{"formula": "VAl", "sg": "P21/m", "xc": "PBEsol", "formation energy [eV per atom]": -0.22}